Simulation summary

Q: What does HSE06 on r2SCAN geometries give for an In atom (bonded to 5 O and 1 H; to 5 O without the defect; 1.98 Å from the defect) at interstitial H (charge -1; as H on metal; nearest metals Zn at 1.7 Å, In at 2.0 Å, Zn at 2.1 Å, Ga at 2.7 Å and Ga at 3.4 Å) in a-InGaZnO₄ (cooling rate 270 K/ps) (remark: such values missed their lab check, which had only other elements; a learned potential made the glass; usually not the lowest form at this charge)?
A: The C_Q(¹¹⁵In) is -119 MHz.